Calculated properties

## trigonal TaSiC2 [P3m1]
GGA-PBE results
DOS within ~0.4 eV of E_F: 0.406 states/eV per atom

## orthorhombic Nb2CN [Imm2]
r²SCAN results
DOS within ~0.4 eV of E_F: 0.487 states/eV per atom

## alpha-chromium metal
r²SCAN results
DOS within ~0.4 eV of E_F: 0.691 states/eV per atom

## monoclinic ordered W0.5Mo0.5Te2 [P2_1/m], Bi substituting for W (Bi_W), substituted fraction x = 1/4
rVV10 results
DOS within ~0.4 eV of E_F: 0.450 states/eV per atom

## ordered Ta0.5Nb0.5SSe, 2D slab
GGA-PBEsol results
DOS within ~0.4 eV of E_F: 0.498 states/eV per atom

## HfZrC2 [R-3m], neutral Zr-on-Hf antisite, 28-atom cell
GGA-PBEsol results
DOS within ~0.4 eV of E_F: 0.155 states/eV per atom

## hexagonal ScAl2As3 [P-6m2], Pb substituting for Al (Pb_Al), 25% Pb-doped
RPBE results
DOS within ~0.4 eV of E_F: 0.369 states/eV per atom

## orthorhombic ordered In1.5Al0.5NP [Cmm2]
vdW-DF2 results
remark: doubtful
DOS within ~0.4 eV of E_F: 0.066 states/eV per atom

## rhombohedral ordered Sn0.5Ge0.5 [R-3m], neutral O at an interstitial site (O_i), simulation box of 28 atoms
GGA-PBE results
DOS within ~0.4 eV of E_F: 0.070 states/eV per atom

## trigonal NiAgCu2 [P3m1]
r²SCAN results
DOS within ~0.4 eV of E_F: 0.629 states/eV per atom

## triclinic Sr5Sb3O12 [P-1]
TPSS results
DOS within ~0.4 eV of E_F: 0.094 states/eV per atom

## trigonal GeSiCSn [P3m1], neutral Si on the Ge site (Si_Ge), simulation box of 36 atoms
GGA-PBEsol results
DOS within ~0.4 eV of E_F: 0.096 states/eV per atom

## Cu2SeTe [Pmm2], neutral Se vacancy, 32-atom cell
DFT-LDA results
DOS within ~0.4 eV of E_F: 0.478 states/eV per atom

## rhombohedral GaBSb2 [R3m], Ge substituting for Ga (Ge_Ga), 14.3% Ge-doped
GGA-PBEsol results
remark: doubtful
DOS within ~0.4 eV of E_F: 0.169 states/eV per atom

## CaCu5-type SrPt5
rSCAN results
DOS within ~0.4 eV of E_F: 0.656 states/eV per atom

## Hf2NbTi3C6 [C2/m], neutral Ti vacancy (site 2 of 2), 24-atom cell
r²SCAN results
DOS within ~0.4 eV of E_F: 0.300 states/eV per atom

## monoclinic ordered PtSSe0.5Te0.5 [Pm]
r2SCAN+D3(BJ)-ATM results
DOS within ~0.4 eV of E_F: 0.210 states/eV per atom

## trigonal ordered PtSe1.5Te0.5 [P3m1], I substituting for Se (I_Se) (site 2 of 3), 16.7% I-doped
DFT-LDA results
DOS within ~0.4 eV of E_F: 0.410 states/eV per atom

## rhombohedral Si2CGe [R3m], B substituting for C (B_C), substituted fraction x = 1/7
GGA-PBEsol results
remark: doubtful
DOS within ~0.4 eV of E_F: 0.205 states/eV per atom

## trigonal PtSeTe [P3m1], neutral Pt on the Te site (Pt_Te), simulation box of 27 atoms
GGA-PBE results
DOS within ~0.4 eV of E_F: 0.309 states/eV per atom

## TiMoN2 [P63/mmc]
GGA-PBE results
DOS within ~0.4 eV of E_F: 0.525 states/eV per atom

## tetragonal Y2RhZn [P4/mmm]
vdW-DF-cx results
DOS within ~0.4 eV of E_F: 0.690 states/eV per atom

## Pt3Ga7 [Im-3m]
GGA-PBEsol results
DOS within ~0.4 eV of E_F: 0.229 states/eV per atom

## orthorhombic Co2NiSi6 [Immm], neutral Co on the Ni site (Co_Ni), simulation box of 36 atoms
GGA-PBEsol results
DOS within ~0.4 eV of E_F: 0.277 states/eV per atom